First-principles data

We ran r2SCAN+rVV10 on the etch step (*Ge)2GeF2 + HF(g) + HF(g) → (*Ge)GeF3 + *GeH + HF(g) (HF breaking the Ge-Ge back bond, with a second HF as the proton's relay; once the site has reacted with 1 HF) on Ge(100)(2×1) with two H atoms per dimer (one on each Ge) (1.28 nm² cell) and found that its zero-point energy term ΔZPE in the reaction barrier from the adsorbed state is -0.16 eV, its ZPE correction to the transition-state energy relative to the separated reactants is 0.00 eV, its zero-point contribution to the pre-reaction co-adsorption energy of the two molecules is 0.16 eV and its ZPE correction to the reaction energy (separated reactants → separated products) is 0.00 eV.
When the etch step (*O)SiF3 + HF(g) + NH3(g) → *OH + NH3(g) + SiF4(g) (HF breaking the last Si-O back bond, with NH3 as the proton's relay; once the site has reacted with 1 HF) on amorphous SiO2 with an OH coverage of 4.1 nm⁻² (at a site where one Si atom starts bonded to F at 1.56, F at 1.57, F at 1.57, O at 1.59 Å, 1.45 nm² cell) is calculated with r2SCAN+rVV10 (remark: one patch of a glass that a learned potential made; one site of one small amorphous model; the saddle covers only a later part of the step; the surface is metastable, as it has a lower form), the difference in zero-point energy between the transition state and the adsorbed state (TS minus adsorbed) is -0.06 eV and the zero-point energy correction to the transition-state energy, relative to the separated reactants is 0.13 eV.
We ran r2SCAN+rVV10 on the etch step (*Si)2(*SiH)Si• + CF4(g) → (*Si)2(*SiH)SiF + CF3(g) (the dangling bond taking F from CF4) on Si(100)(2×1) with two H atoms per dimer (one on each Si) (1.18 nm² cell) and found that its zero-point energy term ΔZPE in the reaction barrier from the adsorbed state is -0.07 eV, its ZPE correction to the transition-state energy relative to the separated reactants is -0.06 eV, its ΔZPE_ads (before reaction) is 0.01 eV and its ZPE correction to the reaction energy (separated reactants → separated products) is -0.06 eV.
When the etch step (*Ge)SiCl3 + Cl(g) → *Ge• + SiCl4(g) (Cl• breaking the last Si-Ge back bond, from the Si side; once the site has reacted with 2 Cl2) on Si0.5Ge0.5(100)-(2×1) with one Cl per dimer atom (at a site where one Si atom starts bonded to Cl at 2.07, Cl at 2.07, Cl at 2.09, Cl at 2.68, Ge at 2.55 Å, 1.22 nm² cell) is calculated with r2SCAN+rVV10 (remark: includes the strain of a crowded layer; one random arrangement of the alloy), the difference in zero-point energy between the transition state and the adsorbed state (TS minus adsorbed) is 0.00 eV.
When the etch step (*N)2(*NH)Si(OH) + H2O(g) → (*N)(*NH)Si(OH)2 + *NH (H2O breaking the Si-N back bond (to *N), with a neighbouring group of the surface as the proton's relay) on β-Si3N4(0001) surface with 6.0 OH groups and 6.0 NH groups per nm² (1.50 nm² cell) is calculated with r2SCAN+rVV10 (remark: the saddle may be that of another motion; the surface is metastable, as it has a lower form), the zero-point energy term ΔZPE in the reaction barrier from the adsorbed state is 0.01 eV and the ZPE correction to the transition-state energy relative to the separated reactants is 0.11 eV.